Relaxed structures from a DFT study of Mn at the coincidence interface of Rh(111) with N-terminated WC-type TaN(0001)

They can include metastable forms and reference structures, such as a clean host or a free molecule. Learned potentials proposed many of the starting structures, and made any amorphous part.

A slab (MnN52Rh95Ta39, net moment 0.5 μB), relaxed in r2SCAN with the first 42 atoms held:
187
Lattice="10.7495 0 0 -5.3747 9.3093 0 0 0 33.78" pbc="T T F"
Ta 4.554 0.231 13.391
Ta 7.436 0.96 13.391
Ta -0.397 1.681 13.361
Ta 2.486 2.393 13.37
Ta 5.363 3.092 13.391
Ta 8.27 3.801 13.37
Ta 0.41 4.53 13.402
Ta 3.281 5.257 13.361
Ta 6.184 5.95 13.358
Ta -1.655 6.654 13.361
Ta 1.222 7.397 13.37
Ta 4.126 8.129 13.358
Ta -3.707 8.822 13.358
N 9.144 0.483 14.499
N 1.273 1.152 14.492
N 4.922 4.809 14.499
N -2.947 5.472 14.492
N 2.904 6.967 14.492
N 5.784 7.633 14.461
N -2.088 8.299 14.499
N 4.104 1.91 14.599
N 7.043 2.641 14.599
N -0.821 3.291 14.59
N 2.099 4.084 14.59
N -0.048 6.216 14.59
N 0.832 9.04 14.599
Rh 7.085 0.591 16.331
Rh 4.41 0.719 16.331
Rh 3.083 2.949 16.259
Rh 5.859 2.972 16.331
Rh 8.452 3.007 16.259
Rh 0.443 7.636 16.259
Rh 9.723 0.604 16.385
Rh 1.655 0.696 16.383
Rh 0.285 2.982 16.377
Rh 1.813 5.197 16.377
Rh 4.528 5.25 16.385
Rh -0.869 5.412 16.377
Rh 7.215 5.369 16.383
Rh 3.107 7.526 16.383
Rh 5.784 7.633 16.429
Rh -2.273 7.738 16.385
N 9.09 0.481 6.506
N 1.235 1.196 6.505
N 4.129 1.912 6.512
N 7.023 2.629 6.512
N -0.832 3.346 6.51
N 2.061 4.06 6.51
N 4.956 4.776 6.507
N -2.9 5.493 6.505
N -0.004 6.209 6.511
N 2.889 6.926 6.505
N 5.783 7.641 6.499
N -2.072 8.358 6.507
N 0.822 9.073 6.512
Ta 4.545 0.234 7.523
Ta 7.437 0.954 7.522
Ta -0.419 1.67 7.517
Ta 2.474 2.383 7.52
Ta 5.368 3.099 7.523
Ta 8.264 3.819 7.52
Ta 0.408 4.532 7.526
Ta 3.301 5.247 7.517
Ta 6.196 5.965 7.511
Ta -1.657 6.68 7.517
Ta 1.237 7.396 7.52
Ta 4.13 8.114 7.511
Ta -3.726 8.829 7.511
N 9.09 0.477 9.094
N 1.241 1.191 9.093
N 4.134 1.903 9.101
N 7.023 2.618 9.101
N -0.828 3.338 9.1
N 2.061 4.053 9.1
N 4.954 4.764 9.094
N -2.897 5.48 9.093
N -0.003 6.197 9.1
N 2.886 6.918 9.093
N 5.785 7.632 9.087
N -2.065 8.348 9.094
N 0.822 9.067 9.101
Ta 4.545 0.234 10.485
Ta 7.437 0.95 10.485
Ta -0.413 1.668 10.476
Ta 2.48 2.384 10.48
Ta 5.371 3.097 10.485
Ta 8.266 3.811 10.48
Ta 0.41 4.53 10.49
Ta 3.3 5.248 10.476
Ta 6.196 5.959 10.468
Ta -1.657 6.674 10.476
Ta 1.233 7.396 10.48
Ta 4.128 8.114 10.468
Ta -3.721 8.827 10.468
N 9.09 0.48 11.883
N 1.254 1.194 11.875
N 4.136 1.909 11.909
N 7.026 2.614 11.909
N -0.822 3.335 11.899
N 2.061 4.061 11.899
N 4.952 4.764 11.883
N -2.901 5.467 11.876
N -0.01 6.194 11.899
N 2.876 6.93 11.876
N 5.784 7.633 11.864
N -2.064 8.347 11.883
N 0.817 9.068 11.909
Rh -0.958 2.198 18.55
Rh 1.728 2.211 18.541
Rh 4.437 2.216 18.529
Rh 7.143 2.198 18.53
Rh -2.256 4.549 18.544
Rh 1.76 6.831 18.543
Rh 0.4 9.173 18.527
Rh 0.411 4.53 18.565
Rh 3.114 4.512 18.553
Rh 5.816 4.53 18.56
Rh 4.452 6.841 18.569
Rh -3.613 6.875 18.57
Rh -0.927 6.882 18.553
Rh -4.983 9.183 18.574
Rh -2.29 9.213 18.556
Rh 3.08 9.158 18.555
Rh 0.405 1.428 20.743
Rh 3.105 1.428 20.733
Rh 5.785 1.427 20.731
Rh 8.463 1.435 20.726
Rh 1.751 3.746 20.736
Rh 4.44 3.745 20.733
Rh -0.937 3.758 20.736
Rh 7.126 3.751 20.739
Rh -2.272 6.085 20.743
Rh 0.417 6.082 20.736
Rh 3.098 6.077 20.743
Rh 5.788 6.073 20.746
Rh -0.926 8.412 20.735
Rh 1.755 8.412 20.741
Rh -3.619 8.415 20.754
Rh 4.438 8.411 20.754
Rh 7.129 0.649 22.944
Rh 1.755 0.655 22.946
Rh 4.44 0.652 22.944
Rh 9.817 0.652 22.945
Rh 3.099 2.981 22.945
Rh 5.788 2.978 22.945
Rh 8.477 2.975 22.945
Rh 4.442 5.307 22.944
Rh 7.133 5.305 22.948
Rh -2.285 7.636 22.948
Rh 0.408 7.632 22.945
Rh 3.105 7.636 22.949
Rh 5.786 7.631 22.949
Rh 0.412 2.97 22.954
Rh -0.932 5.303 22.952
Rh 1.753 5.304 22.951
Rh -0.931 2.195 25.128
Rh 1.754 2.198 25.13
Rh 4.442 2.203 25.122
Rh 7.129 2.2 25.121
Rh -2.277 4.527 25.126
Rh 0.41 4.527 25.13
Rh 3.097 4.53 25.126
Rh 5.785 4.527 25.121
Rh -3.625 6.861 25.129
Rh -0.937 6.859 25.128
Rh 1.753 6.859 25.128
Rh 4.443 6.862 25.126
Mn -4.964 9.185 25.137
Rh -2.284 9.187 25.127
Rh 0.407 9.184 25.125
Rh 3.101 9.185 25.127
Rh 0.412 1.419 27.27
Rh 3.093 1.423 27.273
Rh 5.788 1.426 27.275
Rh 8.482 1.423 27.273
Rh -0.933 3.754 27.279
Rh 1.758 3.753 27.279
Rh 4.443 3.753 27.274
Rh 7.133 3.753 27.275
Rh -2.276 6.079 27.278
Rh 0.414 6.08 27.277
Rh 3.102 6.079 27.277
Rh 5.788 6.088 27.272
Rh -3.624 8.41 27.27
Rh -0.929 8.409 27.277
Rh 1.756 8.409 27.277
Rh 4.451 8.411 27.267

A slab (MnN52Rh95Ta39, net moment 0.8 μB), relaxed in r2SCAN with the first 42 atoms held:
187
Lattice="10.7495 0 0 -5.3747 9.3093 0 0 0 33.78" pbc="T T F"
Ta 4.554 0.231 13.391
Ta 7.436 0.96 13.391
Ta -0.397 1.681 13.361
Ta 2.486 2.393 13.37
Ta 5.363 3.092 13.391
Ta 8.27 3.801 13.37
Ta 0.41 4.53 13.402
Ta 3.281 5.257 13.361
Ta 6.184 5.95 13.358
Ta -1.655 6.654 13.361
Ta 1.222 7.397 13.37
Ta 4.126 8.129 13.358
Ta -3.707 8.822 13.358
N 9.144 0.483 14.499
N 1.273 1.152 14.492
N 4.922 4.809 14.499
N -2.947 5.472 14.492
N 2.904 6.967 14.492
N 5.784 7.633 14.461
N -2.088 8.299 14.499
N 4.104 1.91 14.599
N 7.043 2.641 14.599
N -0.821 3.291 14.59
N 2.099 4.084 14.59
N -0.048 6.216 14.59
N 0.832 9.04 14.599
Rh 7.085 0.591 16.331
Rh 4.41 0.719 16.331
Rh 3.083 2.949 16.259
Rh 5.859 2.972 16.331
Rh 8.452 3.007 16.259
Rh 0.443 7.636 16.259
Rh 9.723 0.604 16.385
Rh 1.655 0.696 16.383
Rh 0.285 2.982 16.377
Rh 1.813 5.197 16.377
Rh 4.528 5.25 16.385
Rh -0.869 5.412 16.377
Rh 7.215 5.369 16.383
Rh 3.107 7.526 16.383
Rh 5.784 7.633 16.429
Rh -2.273 7.738 16.385
N 9.09 0.481 6.506
N 1.235 1.196 6.505
N 4.129 1.912 6.512
N 7.023 2.629 6.512
N -0.832 3.346 6.51
N 2.062 4.061 6.511
N 4.956 4.776 6.506
N -2.9 5.493 6.505
N -0.004 6.209 6.511
N 2.889 6.926 6.505
N 5.783 7.641 6.499
N -2.072 8.358 6.506
N 0.822 9.074 6.512
Ta 4.545 0.235 7.522
Ta 7.437 0.954 7.522
Ta -0.419 1.67 7.517
Ta 2.474 2.383 7.52
Ta 5.368 3.099 7.522
Ta 8.264 3.819 7.52
Ta 0.408 4.532 7.526
Ta 3.301 5.247 7.517
Ta 6.196 5.965 7.511
Ta -1.657 6.68 7.517
Ta 1.237 7.396 7.52
Ta 4.13 8.114 7.511
Ta -3.725 8.829 7.511
N 9.09 0.477 9.094
N 1.241 1.191 9.093
N 4.134 1.904 9.101
N 7.023 2.618 9.101
N -0.828 3.338 9.1
N 2.061 4.053 9.1
N 4.954 4.764 9.094
N -2.897 5.48 9.093
N -0.003 6.197 9.1
N 2.886 6.918 9.093
N 5.785 7.633 9.087
N -2.065 8.348 9.094
N 0.822 9.067 9.101
Ta 4.546 0.234 10.485
Ta 7.437 0.951 10.485
Ta -0.413 1.668 10.476
Ta 2.48 2.384 10.48
Ta 5.371 3.097 10.485
Ta 8.266 3.811 10.48
Ta 0.41 4.53 10.49
Ta 3.3 5.249 10.476
Ta 6.196 5.959 10.469
Ta -1.657 6.674 10.476
Ta 1.233 7.396 10.48
Ta 4.129 8.114 10.468
Ta -3.721 8.827 10.468
N 9.09 0.48 11.883
N 1.254 1.194 11.875
N 4.136 1.909 11.909
N 7.026 2.614 11.909
N -0.822 3.335 11.899
N 2.061 4.061 11.899
N 4.952 4.764 11.883
N -2.901 5.467 11.876
N -0.01 6.194 11.899
N 2.876 6.93 11.876
N 5.784 7.633 11.864
N -2.064 8.347 11.883
N 0.817 9.068 11.909
Rh 1.728 2.21 18.542
Rh 4.438 2.217 18.526
Rh 7.141 2.198 18.537
Rh -2.259 4.548 18.543
Rh 1.76 6.832 18.543
Rh 0.4 9.175 18.527
Rh -0.96 2.197 18.552
Rh 0.41 4.53 18.564
Rh 3.115 4.511 18.552
Rh 5.816 4.527 18.558
Rh 4.452 6.842 18.57
Rh -3.614 6.875 18.571
Rh -0.927 6.882 18.552
Rh -4.983 9.182 18.571
Rh -2.292 9.213 18.558
Rh 3.079 9.16 18.558
Rh 0.407 1.43 20.74
Rh 3.098 1.426 20.738
Rh 5.781 1.424 20.739
Rh 8.468 1.431 20.74
Rh 1.751 3.748 20.734
Rh 4.438 3.746 20.732
Rh -0.937 3.76 20.734
Rh 7.126 3.753 20.746
Rh -2.271 6.086 20.74
Rh 0.417 6.082 20.734
Rh 3.098 6.076 20.741
Rh -0.926 8.41 20.732
Rh 1.754 8.41 20.738
Rh 5.787 6.078 20.751
Rh -3.618 8.413 20.759
Rh 4.437 8.408 20.751
Rh 7.128 0.648 22.945
Rh 4.446 0.656 22.929
Rh 9.812 0.656 22.931
Rh 3.099 2.98 22.944
Rh 5.786 2.98 22.945
Rh 8.477 2.978 22.946
Rh -0.933 5.306 22.95
Rh 1.753 5.306 22.948
Rh 4.443 5.309 22.944
Rh 7.133 5.298 22.932
Rh -2.279 7.633 22.949
Rh 0.406 7.633 22.944
Rh 3.099 7.633 22.945
Rh 1.753 0.652 22.952
Rh 0.412 2.978 22.95
Rh 5.788 7.635 22.954
Rh -0.935 2.197 25.121
Rh 1.756 2.196 25.129
Rh 4.443 2.198 25.121
Rh 7.128 2.201 25.131
Rh -2.283 4.531 25.121
Rh 0.408 4.53 25.126
Rh 3.1 4.53 25.124
Rh 5.79 4.531 25.119
Rh -3.62 6.871 25.148
Rh -0.942 6.863 25.128
Rh 1.751 6.862 25.124
Rh 4.447 6.862 25.127
Rh -4.951 9.18 25.148
Rh -2.288 9.179 25.148
Rh 0.403 9.189 25.12
Rh 3.1 9.189 25.12
Rh 0.411 1.45 27.277
Rh 5.78 1.423 27.28
Rh 8.484 1.424 27.277
Rh 3.101 1.451 27.278
Rh -0.933 3.754 27.287
Rh 1.755 3.754 27.281
Rh 4.446 3.754 27.284
Rh 7.132 3.765 27.279
Rh -2.256 6.07 27.277
Rh 0.413 6.082 27.28
Rh 3.102 6.083 27.279
Rh 5.771 6.072 27.276
Rh -0.911 8.399 27.276
Rh 1.757 8.411 27.285
Rh 4.425 8.4 27.276
Mn -3.618 8.41 27.44
